Computed values

crystal & case & theory & remark & result \\
\hline
host-network oxygen near the interface of a-InGaZn$_{4}$O$_{7}$ covered by a-HfO$_{2}$ & 0.2 Å into the amorphous HfO2 from interface 1, total charge +1, reaction: O-H → H on another O, sought towards the channel's middle & r²SCAN + harmonic transition-state theory & one path at one site in one model; only H's modes are counted; no tunnelling; not checked against measurements & k$_{H}$/k$_{D}$ for the forward reaction at 125 °C 3.7; k$_{H}$/k$_{D}$ for the forward reaction at 400 °C 2.4; deuterium kinetic isotope effect (k$_{H}$/k$_{D}$) for the backward reaction at 125 °C 3.8; deuterium kinetic isotope effect (k$_{H}$/k$_{D}$) for the backward reaction at 400 °C 2.4 \\
regular Si–O bond near the interface between amorphous InGaZnO$_{4}$ and amorphous SiO$_{2}$ on top of it & 0.4 Å into the amorphous InGaZnO4 from interface 1, total charge 0, reaction: among the atoms of Si-O + a free H atom, a step that breaks In-O, In-O and Zn-O and forms In-O, Zn-O, Zn-O and O-H & r²SCAN + harmonic transition-state theory & one path at one site in one model; a more direct path may be much lower; only H's modes are counted; no tunnelling; not checked against measurements & k$_{H}$/k$_{D}$ for the forward reaction at 125 °C 1.4; k$_{H}$/k$_{D}$ for the forward reaction at 400 °C 1.4 \\
regular Hf–O bond near the interface between amorphous SiO$_{2}$ and amorphous HfO$_{2}$ on top of it & 2.1 Å into the amorphous HfO2 from interface 1, total charge 0, reaction: Hf-O + H2 → Hf-H + H-O & r²SCAN + harmonic transition-state theory & one path at one site in one model; only H's modes are counted; no tunnelling; not checked against measurements & k$_{H}$/k$_{D}$ for the forward reaction at 125 °C 1.4; k$_{H}$/k$_{D}$ for the forward reaction at 400 °C 1.7; deuterium kinetic isotope effect (k$_{H}$/k$_{D}$) for the backward reaction at 125 °C 3.4; deuterium kinetic isotope effect (k$_{H}$/k$_{D}$) for the backward reaction at 400 °C 2.3 \\
C dangling-bond center (C occupying an outermost-layer Si site, three back bonds to C) near the interface in model 4 of SiO$_{2}$ on the (0001) and (000-1) faces of 4H-SiC & 0.9 Å into the 4H-SiC from interface 1, the Si face, (0001), of 4H-SiC against SiO2, total charge 0, reaction: C• + HF → C-F + H & r²SCAN + harmonic transition-state theory & one path at one site in one model; only H's modes are counted; no tunnelling; not checked against measurements & k$_{H}$/k$_{D}$ for the forward reaction at 125 °C 6.9; k$_{H}$/k$_{D}$ for the forward reaction at 400 °C 3.1; deuterium kinetic isotope effect (k$_{H}$/k$_{D}$) for the backward reaction at 125 °C 1.4; deuterium kinetic isotope effect (k$_{H}$/k$_{D}$) for the backward reaction at 400 °C 1.4 \\
a regular O atom near the interface of amorphous Al2O3 on amorphous In3GaZn2O8 & 2.1 Å into the amorphous Al2O3 from interface 2, total charge +1, reaction: O-H → H on another O, sought towards the channel's middle & r²SCAN + harmonic transition-state theory & one path at one site in one model; only H's modes are counted; no tunnelling; not checked against measurements & k$_{H}$/k$_{D}$ for the forward reaction at 125 °C 3.0; k$_{H}$/k$_{D}$ for the forward reaction at 400 °C 2.0 \\
N DB with three Ga back bonds near the Si$_{3}$N$_{4}$/GaN interfaces on the polar faces & 0.8 Å into the GaN from interface 2, the N face, (000-1), of GaN against Si3N4, total charge 0, reaction: N• + H2 → N-H + H & r²SCAN + harmonic transition-state theory & one path at one site in one model; the released atom ends up bonded, not free; the start is hardly a minimum; the reactants have a lower arrangement; only H's modes are counted, with one too many at the saddle; no tunnelling; not checked against measurements & k$_{H}$/k$_{D}$ for the forward reaction at 125 °C 1.2; k$_{H}$/k$_{D}$ for the forward reaction at 400 °C 1.1 \\
Si dangling bond back-bonded to two O atoms and one Si atom near the SiO$_{2}$/Si$_{0.75}$Ge$_{0.25}$(110) interface (Si$_{0.75}$Ge$_{0.25}$ strained to Si) & 1.4 Å into the amorphous SiO2 from interface 1, total charge 0, reaction: Si• + HCl → Si-Cl + H & r²SCAN + harmonic transition-state theory & one path at one site in one model; only H's modes are counted, with one too many at the saddle; no tunnelling; not checked against measurements & k$_{H}$/k$_{D}$ for the forward reaction at 125 °C 2.5; k$_{H}$/k$_{D}$ for the forward reaction at 400 °C 1.5; deuterium kinetic isotope effect (k$_{H}$/k$_{D}$) for the backward reaction at 125 °C 0.9; deuterium kinetic isotope effect (k$_{H}$/k$_{D}$) for the backward reaction at 400 °C 1.0 \\
Si$_{4}$O$_{5}$N$_{2}$ on (001) silicon & Si dangling bond (backed by three Si, a centre of the Pb family) near the interface, 0.9 Å into the Si from interface 1, total charge 0, reaction: Si-H → bare Si + H on a nearby anion & r²SCAN + harmonic transition-state theory & one path at one site in one model; only H's modes are counted; no tunnelling; the same calculation in HSE06 missed its lab check & k$_{H}$/k$_{D}$ for the forward reaction at 125 °C 2.0; k$_{H}$/k$_{D}$ for the forward reaction at 400 °C 1.7; deuterium kinetic isotope effect (k$_{H}$/k$_{D}$) for the backward reaction at 125 °C 4.4; deuterium kinetic isotope effect (k$_{H}$/k$_{D}$) for the backward reaction at 400 °C 2.5 \\